DFT results

the reaction Ni(CH2CHCH)* → Ni* + CH2CHCH* on Ni-terminated δ-Ni2Si(100) (axes b < a < c) precovered with 8.6 SiCl per nm² (slab cell with a surface area of 1.05 nm²) was studied in rev-vdW-DF2 (remark: this method missed its lab check on clean surfaces' barriers; the layer rearranges into a higher form than its reference, and a lower one may exist; the layer has a lower arrangement that the search missed; the barrier may be far too high, as the path may not begin at the reactant's lowest pose; the saddle has no imaginary mode on a rigid slab), where its activation barrier from the adsorbed reactant equals 2.28 eV. Ir(PF3)4 adsorbed on Ir(111) precovered with 5.0 O per nm² (1.61 nm² cell) was studied in rev-vdW-DF2 (remark: a pose with a barely broken bond is lower; an adsorbed state may be short-lived), where its net Bader charge on the adsorbate equals -0.20 e, its work function change on adsorption equals -0.05 eV and its highest harmonic wavenumber of the adsorbate equals 876 cm-1. Within PBEsol ΔSCF on r²SCAN+rVV10 geometries, a Mo atom (bonded to 2 O and 2 Cl, and to 2 F of the surface) of intact adsorbed MoO2Cl2 on AlN(10-10), with one F on each top Al and one H on each top N (θ = 1.08 nm⁻²) (remark: its lab check passed, but had no case like this; its calibration, in a metal, may not carry over; functionals disagree widely; less sure for a transition metal in a compound) is found to have a core-level Mo 3d5/2 binding energy (from the vacuum level of the adsorbate-free surface, calibrated to one measured line) of 238.01 eV. The band of the antisymmetric deformation of CH3 bonded to three Mo (the higher in wavenumber of 2 such; one mode per cell) at the reacting site after the step NMe2* → NMe* + CH3* (earlier: NMe2 is adsorbed alone) on pristine Mo(110) (1.1 nm² per periodic cell) was studied in DFT-PBEsol (remark: such values missed their lab check in r2SCAN+rVV10; the product may have lower forms), where its harmonic wavenumber equals 1243 cm-1. the reaction Ni(CH2CHCH2)(Cp)* → Ni(CH2CHCH)(Cp)* + H* on Al/Ni-terminated NiAl(110) precovered with 22.4 Ni per nm² (slab cell with a surface area of 0.94 nm²) was studied in RPBE//rev-vdW-DF2 (remark: the surface itself rearranges; may include the slab's own magnetism; the program warned about an electronic state; an adsorbate's ring lies on the surface, and has nearly left its metal; an adsorbed state may be short-lived; the layer rearranges into a higher form than its reference, and a lower one may exist; only an estimate, as no saddle converged), where its activation barrier from the adsorbed reactant equals 0.74 eV. Os substituting for Al (Os$_{Al}$) in α-aluminium oxide (charge +3, spin 1, about C1 symmetry, nucleus: O with 3 Al at 1.92 to 2.13 Å and 1 Os at 1.96 Å, 1.96 Å from the atom with the most spin) was studied in DD-PBE0 on HSE06 geometries, where its isotropic ¹⁷O hyperfine coupling a equals -3.79 MHz, its axial ¹⁷O hyperfine coupling b (A∥ = a + 2b) equals 4.38 MHz, its quadrupole coupling eQVzz/h of ¹⁷O equals -3.78 MHz and its net spin on the atom (in its Voronoi cell) equals 0.090 electrons. Within r²SCAN+rVV10 with HSE06 band edges, interstitial B in Bi3SbTe6 in R-3m (an ordered alloy, with the pure elements as reservoirs) (remark: a lower state may be missing; not checked against measurements) is found to have a formation energy with Fermi level in mid gap of 2.14 eV and a most stable charge with Fermi level in mid gap of 1 e. Within r²SCAN on HSE06 geometries, a defect pair of Sc substituting for Si and Mg substituting for Si (Sc$_{Si}$–Mg$_{Si}$) in 4H-carborundum (4H polytype, charge -1, spin 1, on the hexagonal site of Si and the quasi-cubic site of Si, about C1 symmetry, nucleus: C with 3 Si at 1.82 to 1.84 Å and 1 Mg at 2.06 Å, 3.24 Å from the atom with the most spin) (remark: the ground state is unsure; in a test radical the isotropic part was over 25% off the all-electron value) is found to have an isotropic ¹³C hyperfine coupling a of 11.4 MHz and an axial ¹³C hyperfine coupling b (A∥ = a + 2b) of 7.07 MHz. a Ga vacancy with added 3 H near the interface of Si3N4 on the polar faces of Al0.25Ga0.75N (cation-polar (0001) Al$_{0.25}$Ga$_{0.75}$N/Si$_{3}$N$_{4}$ interface #1, site 3.2 Å into Al$_{0.25}$Ga$_{0.75}$N) was studied in HISS (remark: one site in one model; the same calculation in HSE06 missed its lab check), where its transition level above valence band of Al0.25Ga0.75N (+1/0) equals 1.15 eV. Within r²SCAN+rVV10, the etch step *NH2 + *NH → *N + NH3(g) (NH3 forming from NH2 and a neighbouring NH; once the site has reacted with 3 HBr) on GaN(10$\bar{1}$0) (clean surface) (A$_{cell}$ = 0.99 nm²) (remark: the initial surface may have a lower form) is found to have a highest occupied level of the slab (before the step, relative to vacuum) of -6.85 eV and a lowest unoccupied level of the slab (before the step, relative to vacuum) of -4.77 eV. Within PBE0-D3(BJ)//ωB97X-D3(BJ), the oxidative addition (OA) reaction between gaseous Ru(dmbd)(CO)$_{2}$ and HF that produces gaseous RuH(dmbd)F(CO)$_{2}$ (dmbd: 2,3-dimethylbutadiene) (remark: the same calculation in ωB97M-V missed its lab check on activation energies; part of the path wasn't followed, so the barrier may be higher) is found to have an activation enthalpy at 298 K (from separated reactants, singlet path) of 79.7 kJ/mol. Within r²SCAN ΔSCF on r²SCAN+rVV10 geometries, a C atom (in C4H9S; bonded to 3 H and C) of reacted BuSH (split into C4H9S (on Zr) and H (on O)) on pristine ($\bar{1}$11) facet of m-ZrO$_{2}$ (θ = 0.75 nm⁻²) (remark: its lab check passed, but had no case like this; other products may be lower) is found to have a core-level C 1s binding energy (from the vacuum level of the adsorbate-free surface, calibrated to one measured line) of 289.88 eV.